DFT results

PBEsol+DMFT gives Mn2B (space group I4/mcm) a maximum dynamically screened moment of a d shell in the paramagnetic state of 0.329 μ_B, a max. d-shell μ_inst of 1.976 μ_B and a quasi-particle mass in units of the bare band mass of 1.459. r2SCAN+rVV10 predicts that YCrF6 (space group R-3) (-1.5% biaxial strain in the (0001) plane) has a largest local magnetic moment (spin contribution) of 2.547 μ_B, a total energy per atom referenced to zero strain of -5.749 meV per atom and a mean in-plane stress σ∥ (positive = tensile) of 1.096 GPa. DFT-r2SCAN gives BSi2As (space group I-42d) (under biaxial strain of +1% in the (100) plane) a lowest optical-branch frequency at the BZ center (negative for an imaginary mode) of 158.9 cm-1. DFT-r2SCAN gives Sr2Au (space group Pnnm) (under biaxial strain of -1.2% in the (010) plane) a longest center-to-vertex distance in the Sr coordination polyhedron of 3.139 Å and a lattice strain perpendicular to the (010) planes of 1.115 %. HISS gives InGa4AlP6 (space group P3m1) a lowest optical-branch frequency at the BZ center (negative for an imaginary mode) of 49.11 cm-1. DFT-PBEsol gives NiCuTe (space group F-43m) a ΔHf of -0.1 eV per atom. PET-OMat-S (machine-learned potential) gives HfAuGa (space group P-6m2) (remark: doubtful: the cell's symmetry or starting geometry may have kept it from a lower structure) a ΔHf of -0.5 eV per atom. PET-OMat-S (machine-learned potential) predicts that La2Sn2Te (space group R-3m) has a lowest optical-branch frequency at the BZ center (negative for an imaginary mode) of 70.04 cm-1. LAK gives ordered Ti0.5Zr0.5B2 (space group P6/mmm) a density of states within about 0.2 eV of the Fermi energy of 0.130 states/eV per atom. WC gives ordered MgSe0.5Te0.5 (space group R-3m) a lowest optical-branch frequency at the BZ center (negative for an imaginary mode) of 75.86 cm-1. PET-OMAD-S (machine-learned potential) predicts that Si4C3Ge (space group I-42m) (+1.6% uniaxial strain parallel to [001]) has a cell volume per atom of 13 Å³ per atom. DFT-r2SCAN predicts that BaGeO (space group R-3m) has a ΔHf of -1.6 eV per atom. MACE-MPA-0 (machine-learned potential) predicts that BaNi3Ag2 (space group P6/mmm) has a lowest optical-branch frequency at the BZ center (negative for an imaginary mode) of 38.58 cm-1. DFT-HSE06 predicts that ordered Ac2Se1.5S0.5Te (space group Cm) has a density of 6.765 g/cc, a mean nearest-neighbor separation of 3.099 Å, an a of 18.34 Å, a unit-cell parameter b of 5.006 Å, a lattice constant c of 8.691 Å and an angle between the a and c axes of the conventional cell of 118.2 °. PET-OMAD-S (machine-learned potential) gives AlAsTe2 (space group R3m) a lowest optical-branch frequency at the BZ center (negative for an imaginary mode) of 56.74 cm-1. PET-OMat-S (machine-learned potential) gives Zr5Cr (space group P4/mmm) an elastic constant C44 of 11.86 GPa, a polycrystalline Poisson's ratio ν (Hill average) of 0.406, a longitudinal acoustic velocity (polycrystalline average) of 4.107 km s⁻¹, a transverse elastic wave velocity in the polycrystal of 1.637 km s⁻¹ and a Debye temperature from elastic constants of 199.4 K. rMS-RPBEl gives Ca3Pt2Au (space group P4/mmm) a density of states within about 0.2 eV of the Fermi energy of 0.351 states/eV per atom. DFT-HSE06 gives TiPdGe (space group P-62m) (+3.6% biaxial strain in the (0001) plane) a lowest optical-branch frequency at the BZ center (negative for an imaginary mode) of 65.95 cm-1. DFT-HSE06 gives Ta3AgAu2 (space group C2/m) a ΔHf of 0.1 eV per atom. DFT-PBEsol gives Na2AgBi (space group Cmcm) (remark: without LO-TO splitting) a top zone-centre optical mode of 184 cm-1. DFT-r2SCAN gives Cu2InGaSe2S2 (space group Fmm2) an a of 7.822 Å, a unit-cell parameter b of 7.907 Å, a lattice constant c of 11.08 Å, a density of 5.172 g/cc, a mean nearest-neighbor separation of 2.353 Å and a shortest bond length from Se to its first coordination sphere of 2.417 Å. DFT-PBEsol predicts that GaAl2N2As (space group P2_1) (remark: without LO-TO splitting) has a top zone-centre optical mode of 661 cm-1. DFT-PBEsol gives Zr2Al (space group I4/mcm) (+3% uniaxial strain parallel to [100]) (remark: without LO-TO splitting) a top zone-centre optical mode of 396 cm-1. DFT-PBEsol predicts that CuGeAsTe (space group R3m) has a lowest optical-branch frequency at the BZ center (negative for an imaginary mode) of 45.55 cm-1.